Computed values

| Formula | System | Functional | Remark | E_ads (negative for stable adsorption) [eV] |
|---|---|---|---|---|
| Co(acac)3 adsorbed on α-cristobalite SiO2(101) with 4.9 single silanols per nm² | molecularly adsorbed at 0.61 per nm² | rev-vdW-DF2//r2SCAN+rVV10 | the same calculation in r2SCAN+rVV10 missed its lab check | -1.22 |
| HexSH adsorbed on Si(100)-(2×1), with one OH and one H on each dimer, and every OH on the same side of the row | molecularly adsorbed at 0.85 per nm² | RPBE-D3//r2SCAN+rVV10 | not checked against measurements | -0.72 |
| benzaldehyde adsorbed on amorphous HfO2 with 6.7 OH per nm² | coverage 0.84 per nm², intact | rev-vdW-DF2//r2SCAN+rVV10 | not checked against measurements; one small patch, and a learned potential made the glass | -1.15 |